DFT results

Task: estimate the DFT (r2SCAN) result for Li2CaPaSe4 (I-4m2, #119).
Answer: Ca-site Vzz 0.64 ×10²¹ V/m², (Vxx − Vyy)/Vzz at the Ca site 0.00, magnitude of the Ca quadrupole coupling constant 0.633 MHz and maximum calcium nuclear quadrupole resonance (NQR) frequency 0.136 MHz

Q: What does DFT (r2SCAN) give for FePd4Pt3 (Pmmn)?
A: The magnetization is 0.55 T and the spin polarization P at the Fermi energy is -30 %.

Q: What does hybrid DFT (HSE06) give for BeNH (P4/nmm, #129)?
A: The theoretical E_gap is 4.65 eV.

Task: estimate the r2SCAN+rVV10 shifted to the HSE06 gap result for RbPrHgSe3 (Cmcm, #63).
Answer: long-wavelength index of refraction 2.47, electronic dielectric constant 6.08, real part of the complex refractive index at 589 nm 2.75, long-wavelength refractive-index anisotropy 0.161, refractive-index anisotropy at 589 nm 0.192 and photon energy at which the direct absorption coefficient reaches 1 μm⁻¹ 2.21 eV